Relaxed structures from a DFT study of the gas-phase silylation Mo(CH2CHCH2)Cp(CO)2 + SiH2Cl2 → Mo(SiHCl2)Cp(CO)2 + CH3CHCH2

They can include metastable forms and fragments. Learned potentials proposed many of the starting structures.

A free molecule (7 C, 2 Cl, 6 H, 1 Mo, 2 O and 1 Si atoms, singlet), relaxed in ωB97X-D3(BJ):
19
pbc="F F F"
Mo -0.02 0.015 -0.445
C -0.158 0.174 1.891
H -0.973 0.686 2.4
C 1.061 0.764 1.443
H 1.345 1.809 1.562
C 1.859 -0.26 0.847
H 2.865 -0.141 0.448
C 1.122 -1.484 0.927
H 1.458 -2.46 0.577
C -0.113 -1.212 1.573
H -0.903 -1.936 1.774
C 0.539 -0.89 -2.123
O 0.884 -1.415 -3.083
C 0.491 1.599 -1.489
O 0.814 2.533 -2.081
Cl -2.927 1.444 -2.655
Si -2.108 0.807 -0.896
H -1.51 -0.817 -1.042
Cl -3.724 0.784 0.372

The products' complex (10 C, 2 Cl, 12 H, 1 Mo, 2 O and 1 Si atoms, singlet), relaxed in ωB97X-D3(BJ):
28
pbc="F F F"
Mo -0.266 -0.156 0.027
C 0.118 1.907 0.996
H -0.449 2.751 0.596
H -0.012 1.746 2.069
C 1.317 1.557 0.355
H 2.071 1.045 0.962
C 1.891 2.416 -0.748
H 2.44 3.258 -0.293
H 1.098 2.834 -1.387
C 0.299 -0.991 2.155
H 0.538 -0.331 2.988
C 1.238 -1.519 1.213
H 2.314 -1.345 1.209
C 0.524 -2.328 0.297
H 0.938 -2.876 -0.547
C -0.857 -2.295 0.667
H -1.653 -2.873 0.199
C -0.989 -1.483 1.833
H -1.913 -1.278 2.372
C -1.89 0.945 -0.055
O -2.872 1.546 -0.017
C 0.58 0.131 -1.722
O 1.141 0.21 -2.723
Cl -2.252 0.342 -3.274
Si -1.79 -0.986 -1.762
H -3.115 -1.437 -1.273
H 2.595 1.869 -1.39
Cl -1.045 -2.659 -2.748
